Computed values

According to rev-vdW-DF2, N2O(a) → NO(a) + N(a) on the Ir(111) surface with a preadsorbed chlorine density of 7.8 atoms/nm² (periodic surface cell of 1.03 square nanometres) (remark: the search may have missed a lower arrangement of the layer; an earlier saddle may be higher) has a N-N distance in the transition state (breaking bond) of 1.96 Å, a magnitude of the transition state's imaginary frequency (rigid slab) of 29 cm-1, a net Bader charge on the adsorbate in the transition state of -0.49 e and a zero-point correction to the forward barrier of -0.04 eV.